formula	symmetry	method	formation enthalpy [eV atom⁻¹]
Cs$_{2}$Ca(CO$_{3}$)$_{2}$	R$\bar{3}$m, no. 166	r2SCAN	-2.13